PbI4 [I4/mmm] by rev-vdW-DF2 → formation energy -0.1 eV/atom
thorium platinum silicide ThPtSi [P-6m2, no. 187] by DFT (r2SCAN) → formation energy -1.2 eV/atom
magnesium zinc telluride Mg3ZnTe [R3m, no. 160] by r2SCAN+rVV10 → formation energy -0.2 eV/atom
Zr2Hg [I4/mmm] by DFT (r2SCAN) → formation energy -0.2 eV/atom
thorium gallium carbide ThGa2C2 [P-3m1, no. 164] by vdW-DF3-opt2 → formation energy 0.2 eV/atom
AlAsO3 [Pnma, no. 62] by DFT (r2SCAN) → formation energy -2.0 eV/atom
Cs2As4O7 [Imm2] by r2SCAN+rVV10 → formation energy -1.5 eV/atom
Ca-Ac-Rh compound CaAcRh4 [F-43m, no. 216] by DFT-PBE → formation energy -0.5 eV/atom
nickel manganese oxide Ni3MnO4 [Cmmm, no. 65] by r2SCAN+U → formation energy -1.4 eV/atom
niobium antimonide NbSb2 [C2/m, no. 12] by DFT (r2SCAN) → formation energy -0.3 eV/atom
rubidium lithium aluminum fluoride Rb2LiAlF6 [P4/mmm, no. 123] by DFT (r2SCAN) → formation energy -3.4 eV/atom
Sn6SiO8 [F-43m, no. 216] by hybrid DFT (HSE06) → formation energy -1.5 eV/atom